Computed values

crystal; symmetry; case; functional; remark; result; experimental value
Ta2MoWSi2C6; Cm; -; DFT (PBEsol); -; K_0 221 GPa; -
Ti4MoAl3; I4/mmm; -; hybrid DFT (HSE06); -; theoretical band gap 0.00 eV; -
Y6CuSe3S2; C2/m; -; DFT (r2SCAN); -; "lattice parameter a 6.950 Å; lattice constant b 12.02 Å; unit cell dimension c 7.010 Å"; -
ZrAuZn2; Fm-3m; -; PET-OMAD-S (machine-learned potential); -; V/N 16.1 A^3/atom; -
Ba2Se3; P-1; (010) facet, 4.9 Å slab; optB88-vdW; -; electron affinity 2.38 eV; -
BaMgAg; Pnma; (001) facet, 9.0 Å slab; HSE12s; doubtful: it includes the strain energy of another functional's geometry; surface energy per unit area 0.50 J m⁻²; -
Al2InGa5As7Sb; Pm; -; DFT (r2SCAN); -; enthalpy of mixing ΔH_mix from the Pm end members In3Ga5As7Sb and Al3Ga5As7Sb 6.082 meV/atom; -
Sc4CoPd2Zn; R-3m; neutral Pd vacancy defect, vs. pure elements, 32 atoms/cell; hybrid DFT (HSE06); doubtful: it includes the strain energy of another functional's geometry; energy of formation 2.39 eV; -
HgMoIr2; P4/mmm; -; PET-OMat-S (machine-learned potential); -; K_0 205 GPa; -
Ta4V4FeCo3; P422; -; r²SCAN+rVV10; -; V/N 13.9 A^3/atom; -
SrCaO2; P4/mmm; neutral Ca self-interstitial, 32-site supercell; hybrid DFT (HSE06); doubtful: the moment doesn't fit the electron count, so bands are partly filled on this k-mesh; "theoretical largest energy gap near the Fermi level 4.018 eV; theoretical energy gap between occupied and unoccupied states 0.000 eV; total spin moment m_s of the cell 1 Bohr magnetons; maximum local spin moment 0.082 Bohr magnetons"; -
Au5Sb3; Pmm2; Pb incorporated on the Sb sublattice (site 1 of 3), sublattice concentration 1/12; DFT (PBEsol); doubtful; substitution energy E_sub 0.07 eV; -
hexagonal FeGe; P6/mmm; Cr substituting for Fe, 1 in 18; HSE12; doubtful; total spin moment m_s of the cell 44.88 Bohr magnetons; -
FeSi4As3P; P1; -; DFT (PBEsol); -; V/N 17.1 A^3/atom; -
ZrRhCuIn; F-43m; (110) facet, 9.1 Å slab; PET-OMAD-S (machine-learned potential); -; surface energy per unit area 1.47 J m⁻²; -
AuCNS; C2/c; -; DFT (r2SCAN); -; avg. NN distance (Au) 1.994 Å; -
CeRuSn; C2/m; (010) facet, 7.1 Å slab; DFT (PBEsol); -; electronic density of states near the Fermi level (within about 0.2 eV) 1.601 states/eV per atom; -
Hf2ZrN4; Cmcm; -; hybrid DFT (HSE06); -; V/N 11.8 A^3/atom; -
Ag2SnSe3; Cmc21; -; DFT (PBEsol); doubtful: the gap is so narrow that the bands may be crossed or inverted; theoretical band gap 0.02 eV; Ag2SnSe3 (phase not stated): band gap = 0.81 eV (293 K, photoelectric measurements)
NaAgC2; P4/mmm; -; TASK; -; theoretical lowest direct bandgap 2.848 eV; -
LaZnNiGe2; I-4m2; (100) facet, 4.1 Å slab; r²SCAN+rVV10; -; vacuum work function 3.92 eV; -
Zr2InAl; Pmmm; -; DFT (r2SCAN); -; V/N 20.6 A^3/atom; -
Ti3TaNb2Ru6; P-3m1; neutral Ti-on-Nb antisite, 36-atom cell; DFT (r2SCAN); -; electronic density of states near the Fermi level (within about 0.4 eV) 0.975 states/eV per atom; -
SrCaHgAs2; Cmc21; (110) facet, 12.7 Å slab; DFT (r2SCAN); -; valence band maximum below the vacuum level 3.24 eV; -
Li3RuO4; P2/c; Cl substituting for O (next to 5 Li and 1 Ru), 1 in 16; DFT (LDA); -; "total spin moment m_s of the cell 1.001 Bohr magnetons; maximum local spin moment 1.620 Bohr magnetons"; -
Fe9Al7In5; P1; -; DFT (r2SCAN); -; "electronic density of states near the Fermi level (within about 0.4 eV) 0.412 states/eV per atom; spin polarization near E_F -38.54 %; maximum local spin moment 2.642 Bohr magnetons; enthalpy of mixing ΔH_mix from the C2/m end members Fe3Al4 and Fe3In4 65.20 meV/atom"; -
Nb4SbSe8; F-43m; (001) facet, 5.3 Å slab; hybrid DFT (HSE06); doubtful; vacuum work function 5.08 eV; -
CdHgO2; R-3m; (11-20) facet, 7.0 Å slab; DFT (PBEsol); -; valence band maximum below the vacuum level 5.54 eV; -
NiAgAl2; P4/mmm; (110) facet, 8.2 Å slab; DFT (LDA); -; vacuum work function 4.86 eV; -
BaPdO3; P63mc; -; DFT (PBEsol); -; K_0 69 GPa; -
La5Ge2Te; Fmmm; Sn incorporated on the Ge sublattice (site 2 of 2), sublattice concentration 1/8; hybrid DFT (HSE06); -; electronic density of states near the Fermi level (within about 0.4 eV) 0.935 states/eV per atom; -
V2CuGa; P21/m; (001) surface, 8.3 Å film; vdW-DF3-opt1; -; vacuum work function 5.18 eV; -